Computed values

Q: What does optPBE-vdW give for tetragonal Sr₄AgPtPd₆Al₈ [I4̄2m] (remark: doubtful: it includes the strain energy of another functional's geometry)?
A: The mixing energy relative to Sr₂PtPd₃Al₄ and Sr₂AgPd₃Al₄ in the P4̄m2 structure is -0.998 meV per atom.